First-principles data

Crystal  Case  Theory  Remark  Ground-state Bader charge of W [e]  Final-state partial charge on W from Bader analysis, including the charge of the core hole [e]  Initial-state W 4f7/2 CLS range over like atoms (max − min) [eV]
clean W(110) surface  surface W atom (bonded to 10 W, and to Al of the adsorbate; level with the adsorbate-free surface's top heavy atom; one of 2 alike) beside the adsorbed product of the step AlMe2(OiPr) → AlMe(OiPr)* + Me*, adsorbate coverage of 0.88 per nm²  r2SCAN on r2SCAN+rVV10 geometries  the product may have lower forms  -0.51  -1.14  0.20